Formula, Space group, System, Method, Remark, Work function φ [eV]
ScAgGe, P-6m2, "(11-20) surface, 10.8 Å film", DFT (PBEsol), -, 4.36
(1 0 0) MgAgCu2 surface, I-4m2, 3.8 Å thick layer, DFT (r2SCAN), -, 3.74
(1 1 0) MgZrPd2 surface, P4/mmm, 4.5 Å thick layer, DFT (r2SCAN), -, 3.71
(1 0 0) Ti2RhSi2 surface, P4/mbm, 6.1 Å thick layer, DFT (r2SCAN), -, 4.18
(11-20) Cr2GaN surface, R3m, 8.5 Å thick layer, GAM, "doubtful: the cells may be in different spin or electronic states, so their differences needn't come from the stated change", 4.02
(0 1 0) Mg2ZnSi surface, Amm2, 5.8 Å thick layer, WC, -, 3.71
(1 0 0) Sr2O5I surface, C2, 13.6 Å thick layer, MS0, "doubtful: the cells may differ in a second way, such as a distortion that only some of them made, so their differences needn't come from the stated change", 3.49
(1 0 0) LaIrAuAl5 surface, Imm2, 10.3 Å thick layer, BLYP, -, 3.58
ZrTi2In5, I4/mmm, "(100) surface, 10.6 Å film", hybrid DFT (HSE06), -, 4.16
(0 0 1) B31 rhodium monogermanide surface, -, 6.5 Å thick layer, DFT (r2SCAN), -, 4.73
(1 1 0) Ti5WCo4 surface, P4/mmm, 8.5 Å thick layer, r²SCAN+rVV10, -, 4.39
(0 1 0) Ca3Rh surface, Pnma, 9.3 Å thick layer, DFT (r2SCAN), -, 2.68